Calculated properties

CuZnO2 (space group P4mm) by r2SCAN → average DOS within approximately ±0.2 eV of the Fermi level 0.205 states/eV per atom, mean magnitude of the group velocity on the Fermi surface 5.735 10⁵ m/s
IrPt3Si4 (space group Pm), under uniaxial strain of -3% in the [001] direction by PBE → average DOS within approximately ±0.2 eV of the Fermi level 0.232 states/eV per atom, elastic strain energy 9.325 meV atom⁻¹, uniaxial stress (tension positive) -6.487 GPa
TaMoCSi (space group R3m), -0.8% isotropic strain within the (0001) plane by LDA → average DOS within approximately ±0.2 eV of the Fermi level 0.803 states/eV per atom, mean magnitude of the group velocity on the Fermi surface 3.800 10⁵ m/s
SnZrS2Te2, sheet, +1.5% equibiaxial in-plane strain by PBE → average DOS within approximately ±0.2 eV of the Fermi level 0.298 states/eV per atom, elastic strain energy 3.959 meV atom⁻¹, mean in-plane stress (σxx + σyy)/2 (negative in compression) 0.950 N/m
gallium-II (space group I-43d) by LDA → average DOS within approximately ±0.2 eV of the Fermi level 0.401 states/eV per atom
TiNb (space group Cmmm), +3% isotropic strain within the (010) plane by LDA → average DOS within approximately ±0.2 eV of the Fermi level 1.860 states/eV per atom, mean magnitude of the group velocity on the Fermi surface 3.402 10⁵ m/s
Ni2Cu3Al3 (space group C2/m), +3% isotropic strain within the (010) plane by r2SCAN → average DOS within approximately ±0.2 eV of the Fermi level 0.321 states/eV per atom
TiMoN2 (space group P-6m2) by PBEsol → average DOS within approximately ±0.2 eV of the Fermi level 0.441 states/eV per atom, mean magnitude of the group velocity on the Fermi surface 4.429 10⁵ m/s
Sn4C3Ge (space group Amm2) by PBEsol → average DOS within approximately ±0.2 eV of the Fermi level 0.114 states/eV per atom
CoPtFe (space group P3m1) by PBEsol → average DOS within approximately ±0.2 eV of the Fermi level 1.189 states/eV per atom, mean magnitude of the group velocity on the Fermi surface 2.725 10⁵ m/s, spin polarisation in the vicinity of the Fermi level -65.21 %, largest local magnetic moment (spin contribution) 2.691 μ_B
TiTaC2 (space group R-3m), on the lattice of ZrTaC2 by PBE → average DOS within approximately ±0.2 eV of the Fermi level 0.347 states/eV per atom, mean magnitude of the group velocity on the Fermi surface 6.019 10⁵ m/s
CrTiNbN3 (space group P3m1), -3% isotropic strain within the (0001) plane by optB88-vdW → average DOS within approximately ±0.2 eV of the Fermi level 0.408 states/eV per atom, spin polarisation in the vicinity of the Fermi level -2.75 %, largest local magnetic moment (spin contribution) 2.165 μ_B